DFT results

Calculations on N on O's site next to N on O's site in MgO [Fm-3m] (charge -1, spin 1/2, about D2h symmetry, nucleus: Mg with 1 N at 2.09 Å and 5 O at 2.12 to 2.14 Å, 2.09 Å from the atom with the most spin, mean of 4 alike) with DFT-HSE06 yield a quadrupole coupling eQVzz/h of ²⁵Mg of -7.36 MHz, a field-gradient asymmetry η of 0.15, a net spin on the atom (in its Voronoi cell) of -0.002 electrons, a net s spin on the atom (in its PAW sphere) of -0.001 electrons and a net p spin on the atom (in its PAW sphere) of -0.001 electrons.